GAM predicts that Ca₄BiTe₂Br (I4/mmm, tetragonal) has a G_Hill of 17.86 GPa, a polycrystalline Young's modulus (Hill) of 44.12 GPa, a C11 of 63.30 GPa, a C12 of 14.43 GPa and a C13 of 14.08 GPa.
PET-OMat-S (machine-learned potential) gives CaPr2S3 (P-3m1) a G_Hill of 35.14 GPa, a polycrystalline Young's modulus (Hill) of 90.15 GPa, a C11 of 110.3 GPa, a C12 of 41.63 GPa, a C13 of 54.03 GPa and a C33 of 102.8 GPa.
MACE-MPA-0 (machine-learned potential) predicts that ZnZr₃N₄ (I4/mmm, tetragonal) has a G_Hill of 107.6 GPa, a polycrystalline Young's modulus (Hill) of 275.1 GPa, a C11 of 372.6 GPa, a C12 of 144.5 GPa, a C13 of 133.8 GPa and a C33 of 306.4 GPa.
PET-OMAD-S (machine-learned potential) gives CaMg₃AsSe₂Cl (Immm, orthorhombic) a G_Hill of 32.52 GPa, a polycrystalline Young's modulus (Hill) of 80.45 GPa, a maximum zone-centre vibrational frequency of the computational cell of 272.9 1/cm, an excess enthalpy over a mechanical mixture of I4/mmm Ca₄AsSe₂Cl and I4/mmm Mg₄AsSe₂Cl of 19.92 meV atom⁻¹, a Hill-averaged Poisson ratio of 0.237 and a longitudinal wave speed cL in a polycrystal of 5.091 km/s.
Stillinger-Weber (force field) gives ZnCd3STe3 (Cm) a G_Hill of 23.55 GPa, a polycrystalline Young's modulus (Hill) of 61.18 GPa, a maximum zone-centre vibrational frequency of the computational cell of 392.3 1/cm, an excess enthalpy over a mechanical mixture of I4̄2m Zn₄STe₃ and I4̄2m Cd₄STe₃ of 6.903 meV atom⁻¹, a Hill-averaged Poisson ratio of 0.299 and a longitudinal wave speed cL in a polycrystal of 3.810 km/s.
PET-OMAD-S (machine-learned potential) gives ZrHf₃CN₃ (Amm2, orthorhombic) a G_Hill of 158.6 GPa, a polycrystalline Young's modulus (Hill) of 392.6 GPa, a Hill-averaged Poisson ratio of 0.238, a longitudinal wave speed cL in a polycrystal of 6.176 km/s, a transverse elastic wave velocity in the polycrystal of 3.621 km/s and a Debye temperature from elastic wave velocities of 526.7 K.
SevenNet-l3i5 (machine-learned potential) gives CuAgIn4 (P4/mmm) a G_Hill of 9.30 GPa, a polycrystalline Young's modulus (Hill) of 26.24 GPa, a C11 of 64.00 GPa, a C12 of 43.12 GPa, a C13 of 41.98 GPa and a C33 of 58.55 GPa.
MACE-MPA-0 (machine-learned potential) gives Sc4As3S (Cmmm) a G_Hill of 59.87 GPa, a polycrystalline Young's modulus (Hill) of 144.9 GPa, a Hill-averaged Poisson ratio of 0.210, a longitudinal wave speed cL in a polycrystal of 5.996 km/s, a transverse elastic wave velocity in the polycrystal of 3.632 km/s and a Debye temperature from elastic wave velocities of 440.5 K.
PET-OMat-S (machine-learned potential) gives MgZrAg (P4/nmm, tetragonal) a G_Hill of 32.59 GPa, a polycrystalline Young's modulus (Hill) of 83.69 GPa, a C11 of 106.8 GPa, a C12 of 35.41 GPa, a C13 of 53.26 GPa and a C33 of 83.52 GPa.
PET-OMat-S+D3(BJ) (machine-learned potential) predicts that ZrSn₃SSe₇ (P3m1, trigonal) has a G_Hill of 19.78 GPa, a polycrystalline Young's modulus (Hill) of 50.17 GPa, a C11 of 108.2 GPa, a C12 of 34.29 GPa, a C13 of 14.83 GPa and a C33 of 35.45 GPa.
PET-OMat-S (machine-learned potential) predicts that Mg3ZnSi2 (Pn-3m) has a G_Hill of 38.18 GPa, a polycrystalline Young's modulus (Hill) of 93.90 GPa, a maximum zone-centre vibrational frequency of the computational cell of 332.1 1/cm, an excess enthalpy over a mechanical mixture of Fm3̄m Mg₂Si and Fm3̄m Zn₂Si of 11.61 meV atom⁻¹, a Hill-averaged Poisson ratio of 0.230 and a longitudinal wave speed cL in a polycrystal of 6.424 km/s.
hybrid DFT (HSE06) predicts that ZnSc₂In (Cmcm, orthorhombic) has a G_Hill of 40.36 GPa, a polycrystalline Young's modulus (Hill) of 102.8 GPa, a Hill-averaged Poisson ratio of 0.273, a longitudinal wave speed cL in a polycrystal of 4.883 km/s, a transverse elastic wave velocity in the polycrystal of 2.728 km/s and a Debye temperature from elastic wave velocities of 329.4 K.
PET-MAD-S 1.6 (machine-learned potential) gives In₅Ga₂P₃As₄ (R3m, rhombohedral) a G_Hill of 30.29 GPa, a polycrystalline Young's modulus (Hill) of 77.96 GPa, a C11 of 103.6 GPa, a C12 of 40.79 GPa, a C13 of 33.92 GPa and a C33 of 125.0 GPa.
DFT (r2SCAN) predicts that Mn₂FeMoO₆ (R3, rhombohedral) (remark: doubtful) has a G_Hill of 58.37 GPa, a polycrystalline Young's modulus (Hill) of 159.1 GPa, a C11 of 267.4 GPa, a C12 of 160.2 GPa, a C13 of 152.7 GPa and a C33 of 270.7 GPa.
MACE-MPA-0 (machine-learned potential) gives Ag₄Sn (I4/m, tetragonal) a G_Hill of 18.14 GPa, a polycrystalline Young's modulus (Hill) of 50.03 GPa, a C11 of 88.12 GPa, a C12 of 55.54 GPa, a C13 of 62.27 GPa and a C33 of 82.75 GPa.
PET-OMat-S (machine-learned potential) gives Li₄SrAs₂ (R3̄m, rhombohedral) a G_Hill of 33.05 GPa, a polycrystalline Young's modulus (Hill) of 76.45 GPa, a C11 of 93.90 GPa, a C12 of 19.36 GPa, a C13 of 6.50 GPa and a C33 of 83.40 GPa.
MACE-MPA-0 (machine-learned potential) predicts that BaLaNb2O6 (P4/mmm) has a G_Hill of 57.45 GPa, a polycrystalline Young's modulus (Hill) of 156.1 GPa, a C11 of 327.6 GPa, a C12 of 115.0 GPa, a C13 of 104.3 GPa and a C33 of 345.9 GPa.
PET-OMAD-S (machine-learned potential) predicts that CaInPd2 (P4/mmm) has a G_Hill of 25.51 GPa, a polycrystalline Young's modulus (Hill) of 70.04 GPa, a maximum zone-centre vibrational frequency of the computational cell of 248.2 1/cm, an excess enthalpy over a mechanical mixture of Pm3̄m CaPd and Pm3̄m InPd of -66.54 meV atom⁻¹, a Hill-averaged Poisson ratio of 0.373 and a longitudinal wave speed cL in a polycrystal of 3.895 km/s.
rVV10 predicts that ordered CdBr₁.₂₅Cl₀.₇₅ (Pm, monoclinic) has a G_Hill of 9.99 GPa, a polycrystalline Young's modulus (Hill) of 26.19 GPa, a maximum zone-centre vibrational frequency of the computational cell of 207.4 1/cm, an excess enthalpy over a mechanical mixture of R3̄m CdBr₂ and R3̄m CdCl₂ of 3.368 meV atom⁻¹ and a Hill-averaged Poisson ratio of 0.311.
EAM (force field) predicts that Au₅Ni (P4/mmm, tetragonal) has a G_Hill of 31.44 GPa, a polycrystalline Young's modulus (Hill) of 88.53 GPa, a C11 of 213.5 GPa, a C12 of 124.2 GPa, a C13 of 149.9 GPa and a C33 of 171.6 GPa.
SevenNet-l3i5 (machine-learned potential) predicts that LaFe₂SiP (I4mm, tetragonal) has a G_Hill of 54.12 GPa, a polycrystalline Young's modulus (Hill) of 139.1 GPa, a C11 of 251.3 GPa, a C12 of 98.71 GPa, a C13 of 87.38 GPa and a C33 of 89.22 GPa.
PET-OMat-S (machine-learned potential) predicts that ordered Mg₀.₈Zn₀.₂S₀.₄Se₀.₂Te₀.₄ (Cm, monoclinic) has a G_Hill of 17.80 GPa, a polycrystalline Young's modulus (Hill) of 46.99 GPa, a maximum zone-centre vibrational frequency of the computational cell of 342.3 1/cm, an excess enthalpy over a mechanical mixture of Cm Zn₅S₂SeTe₂ and Cm Mg₅S₂SeTe₂ of 24.00 meV atom⁻¹, a Hill-averaged Poisson ratio of 0.320 and a longitudinal wave speed cL in a polycrystal of 4.430 km/s.
PET-OMat-S (machine-learned potential) predicts that Mg₂B (P3̄m1, trigonal) has a G_Hill of 41.95 GPa, a polycrystalline Young's modulus (Hill) of 102.4 GPa, a C11 of 169.4 GPa, a C12 of 28.29 GPa, a C13 of 15.88 GPa and a C33 of 106.1 GPa.
DFT (PBEsol) predicts that In₃PAs₂ (Pmm2, orthorhombic) has a G_Hill of 27.76 GPa, a polycrystalline Young's modulus (Hill) of 71.95 GPa, a Hill-averaged Poisson ratio of 0.296, an empirically estimated Vickers hardness of 4.192 GPa, a longitudinal wave speed cL in a polycrystal of 4.237 km/s and a transverse elastic wave velocity in the polycrystal of 2.281 km/s.
PET-MAD-S 1.6 (machine-learned potential) predicts that Zr₂TiZn (P4/mmm, tetragonal) (remark: doubtful: it relaxed to a cell whose proportions differ from the given one's by over 8%) has a G_Hill of 24.91 GPa, a polycrystalline Young's modulus (Hill) of 68.61 GPa, a C11 of 125.4 GPa, a C12 of 66.04 GPa, a C13 of 90.28 GPa and a C33 of 95.28 GPa.
SevenNet-l3i5 (machine-learned potential) gives NiRu₂ (P3̄m1, trigonal) a G_Hill of 89.20 GPa, a polycrystalline Young's modulus (Hill) of 234.9 GPa, a C11 of 346.5 GPa, a C12 of 163.3 GPa, a C13 of 116.3 GPa and a C33 of 441.1 GPa.
MACE-MPA-0 (machine-learned potential) predicts that Sc₂HfS₄ (Cmmm, orthorhombic) has a G_Hill of 49.51 GPa, a polycrystalline Young's modulus (Hill) of 121.4 GPa, a Hill-averaged Poisson ratio of 0.226, a longitudinal wave speed cL in a polycrystal of 5.407 km/s, a transverse elastic wave velocity in the polycrystal of 3.216 km/s and a Debye temperature from elastic wave velocities of 392.8 K.
MACE-MPA-0 (machine-learned potential) predicts that ZnAl₂SnO₆ (R3, rhombohedral) has a G_Hill of 85.14 GPa, a polycrystalline Young's modulus (Hill) of 221.2 GPa, a C11 of 341.0 GPa, a C12 of 151.6 GPa, a C13 of 95.42 GPa and a C33 of 298.0 GPa.
SevenNet-0 (machine-learned potential) predicts that Rb₃LaBr₆ (R3̄, rhombohedral) has a G_Hill of 2.55 GPa, a polycrystalline Young's modulus (Hill) of 6.96 GPa, a C11 of 12.00 GPa, a C12 of 7.43 GPa, a C13 of 6.73 GPa and a C33 of 10.58 GPa.
PET-MAD-S 1.6 (machine-learned potential) predicts that Ca₂RhZn₃ (R3̄m, rhombohedral) has a G_Hill of 24.87 GPa, a polycrystalline Young's modulus (Hill) of 66.73 GPa, a C11 of 93.40 GPa, a C12 of 53.93 GPa, a C13 of 54.34 GPa and a C33 of 127.2 GPa.
PET-OMat-S (machine-learned potential) predicts that ordered LaNiGe₀.₅Si₀.₅ (P6̄m2, hexagonal) has a G_Hill of 23.82 GPa, a polycrystalline Young's modulus (Hill) of 65.40 GPa, a C11 of 126.6 GPa, a C12 of 92.62 GPa, a C13 of 59.63 GPa and a C33 of 106.7 GPa.
DFT (PBEsol) gives Ca₃MgAs₂N₆ (P1, triclinic) a G_Hill of 50.33 GPa, a polycrystalline Young's modulus (Hill) of 131.5 GPa, a maximum zone-centre vibrational frequency of the computational cell of 824.9 1/cm, an excess enthalpy over a mechanical mixture of Cmc21 Mg₂AsN₃ and Cmc21 Ca₂AsN₃ of 16.59 meV atom⁻¹, a Hill-averaged Poisson ratio of 0.306 and a longitudinal wave speed cL in a polycrystal of 6.980 km/s.